Computed values

## Pd at the Σ13 (431)[-111] symmetric tilt grain boundary in bcc Mo, substituting for Mo 2.3 Å from the boundary plane, one solute atom per 1.01 nm²
r2SCAN results
remark: this method missed its lab check
segregation energy ΔE_seg from a bulk Mo substitutional site (negative if bound): -0.55 eV